Calculated properties

BLYP run on FeCo2Ni (I4/mmm) finished: magnetization M = 1.62 μB per atom